DFT results

reaction Ru(cymene)(tmm)* + O* → Ru(CH2C(CH)CH2)(cymene)* + OH* on Ru(0001) precovered with 5.0 O per nm², 1.59 nm² cell, cymene: p-cymene, tmm: trimethylenemethane by r2SCAN+rVV10//rev-vdW-DF2 (remark: the same calculation in rev-vdW-DF2 missed its lab check on clean surfaces' barriers) -> E_act vs. separately adsorbed reactants 0.94 eV
the reaction IrCl(CO)3* + Si* → Ir(CO)3* + SiCl* on Ir(111) precovered with 7.8 Si per nm², 1.03 nm² cell by r2SCAN+rVV10//rev-vdW-DF2 (remark: the same calculation in rev-vdW-DF2 missed its lab check on clean surfaces' barriers; a bond is so stretched that an adsorbate may be little more than its pieces; it may split as it lands; the barrier may be far too high, as the path may not begin at the reactant's lowest pose; only an estimate, as no saddle converged) -> E_act vs. separately adsorbed reactants 0.85 eV
Rh(acac)* + O* ⟶ Rh* + CH3C(O)2CHC(CH3)O* step on Rh(100), acac: acetylacetonate by r2SCAN+rVV10//rev-vdW-DF2 (remark: the same calculation in rev-vdW-DF2 missed its lab check) -> E_act vs. separately adsorbed reactants 1.57 eV
MoCl5* + SiH3* → MoCl4* + SiH3Cl* on Mo5Si3(110) (Si termination) by rev-vdW-DF2 (remark: this method missed its lab check; a much lower path may exist; only an estimate, as no saddle converged; further bonds break past the saddle) -> E_act vs. separately adsorbed reactants 2.46 eV
conversion of adsorbed CoH(PF3)4 and adsorbed hydrogen into adsorbed Co(PF3)4 and adsorbed H2 on Co/Si-terminated CoSi2(110) by RPBE//rev-vdW-DF2 (remark: the top lies below the separated reactants or products) -> E_act vs. separately adsorbed reactants 0.83 eV
the reaction NH2* + O* → NH* + OH* on Hf/N-terminated HfN(100) by r2SCAN+rVV10//rev-vdW-DF2 (remark: the same calculation in rev-vdW-DF2 missed its lab check) -> E_act vs. separately adsorbed reactants 0.50 eV
reaction Al(CH3CH(CH2)CH3)3I* + ZrI3* → Al(CH3CH(CH2)CH3)2I* + Zr(CH3CH(CH2)CH3)I3* on Al-terminated D023-ZrAl3(110) by optB88-vdW//rev-vdW-DF2 (remark: the same calculation in rev-vdW-DF2 missed its lab check; an adsorbate has partly split) -> E_act vs. separately adsorbed reactants 1.18 eV
reaction MoCp(CO)2(NO)* + O* → Mo(CO)2(NO)* + cyclo[CH(O)CHCHCHCH]* on Mo(110) precovered with 11.4 O per nm², simulation cell of 1.75 nm² in the surface plane by RPBE//rev-vdW-DF2 (remark: the layer rearranges into a higher form than its reference, and a lower one may exist; the layer rearranges into a lower form than its reference; the layer has a lower arrangement that the search missed; the path's real top is probably higher; only an estimate, as no saddle converged) -> E_act vs. separately adsorbed reactants 3.83 eV
reaction WH2Cp2* + O* → WH2(cyclo[CCHCHCHCH])(Cp)* + OH* on W(110) by r2SCAN+rVV10//rev-vdW-DF2 (remark: the same calculation in rev-vdW-DF2 missed its lab check; an adsorbate's ring lies on the surface, and has nearly left its metal) -> E_act vs. separately adsorbed reactants 1.61 eV
reaction of adsorbed ZnF with adsorbed H to form adsorbed Zn and adsorbed HF on Pt(111) by rev-vdW-DF2 (remark: this method missed its lab check; the path's real top is probably higher; only an estimate, as no saddle converged; the top lies below the separated reactants or products) -> E_act vs. separately adsorbed reactants 0.61 eV
the reaction WCl6* + H* → WCl5* + HCl* on Si-terminated tetragonal WSi2(112) precovered with 7.2 H per nm², 1.24 nm² cell by RPBE//rev-vdW-DF2 (remark: the layer rearranges into a higher form than its reference, and a lower one may exist; a ligand has nearly left the adsorbed molecule) -> E_act vs. separately adsorbed reactants 1.91 eV
surface reaction CHCHCHCCH* + O* ⟶ CHCCHCHC* + OH* on the Cu(111) slab by r2SCAN+rVV10//rev-vdW-DF2 (remark: the same calculation in rev-vdW-DF2 missed its lab check) -> E_act vs. separately adsorbed reactants 1.08 eV
reaction Ti(CH3CH(CH3)O)* + H* → Ti* + CH3CH(CH3)OH* on Si/Ti-terminated Ti5Si3(0001) by r2SCAN+rVV10//rev-vdW-DF2 (remark: the same calculation in rev-vdW-DF2 missed its lab check; run without spin, with rev-vdW-DF2's change with spin added; the program warned about an electronic state; the saddle is only one stage's, and another may be higher; DFT didn't follow the whole path) -> E_act vs. separately adsorbed reactants 2.67 eV
Al(N(CH3)2)2* + CuCl* → Al(N(CH3)2)2Cl* + Cu* on the Al/Cu-terminated (101) surface of θ-CuAl2 by optB88-vdW//rev-vdW-DF2 (remark: the same calculation in rev-vdW-DF2 missed its lab check) -> E_act vs. separately adsorbed reactants 0.07 eV
reaction Ta(CH3O)N* + H* → TaN* + CH3OH* on N-terminated ε-TaN(10-11) by RPBE//rev-vdW-DF2 (remark: a much lower path may exist) -> E_act vs. separately adsorbed reactants 3.15 eV
reaction HfCpCl3* + SiH3* → HfCpCl2* + SiH3Cl* on Si-terminated HfSi(210) (axes b < c < a) by r2SCAN+rVV10//rev-vdW-DF2 (remark: the same calculation in rev-vdW-DF2 missed its lab check) -> E_act vs. separately adsorbed reactants 0.90 eV